Formula  Symmetry  System  Theory  Remark  Result
CuInO₃  R3m  Cl on the O site (site 3 of 3), 1 out of 21  HSEsol  -  DOS within ~0.4 eV of E_F 0.106 states/eV per atom
Hf6C3O2  C2/m  -  hybrid DFT (HSE06)  -  formation energy -1.6 eV per atom
(001)-oriented Hf₂Mo₂C₃ surface  C2/m  10.4-Å-thick slab  hybrid DFT (HSE06)  -  DOS within ~0.2 eV of E_F 0.368 states/eV per atom
TiS3  P21/m  Li substituting for Ti, 1 in 8  SOGGA  doubtful: it includes the strain energy of another functional's geometry  energy of substitution 4.1 eV
CaZn3Al  I4mm  (100) surface, 4.2 Å film  r²SCAN+D3(BJ)  -  workfunction 3.5 eV
Y₃PtIn₃Sn₂  -  slab model of the (10-10) surface, ~13 Å thick, indexed on the ordered crystal's axes, outermost Sn replaced by Si  hybrid DFT (HSE06)  -  workfunction 3.3 eV
YScGa  P4/nmm  -  DFT (LDA)  -  calculated band gap E_g 0.0 eV
A15 Mo3Al  Pm-3n  Sc substituting for Al, 1 in 8  mBEEF  -  energy of substitution 2.1 eV
Sc2SbTe  R-3m  (11-20) surface, 6.2 Å film  DFT (LDA)  -  workfunction 4.0 eV
manganese metal (Mn)  P6₃/mmc  -  PBEsol+DMFT  -  largest lasting magnetic moment of any d shell in the paramagnetic regime 0.441 μB; largest equal-time local magnetic moment of any d shell 2.064 μB; mass enhancement m*/m 1.548
K2TaSnO6  Fm-3m  Sb substituting for Sn, 1 in 4  OFR2  -  DOS within ~0.4 eV of E_F 0.426 states/eV per atom
MgScPt  -  slab model of the (001) surface, ~8 Å thick, indexed on the ordered crystal's axes, outermost Sc replaced by Hf  hybrid DFT (HSE06)  -  DOS within ~0.2 eV of E_F 0.607 states/eV per atom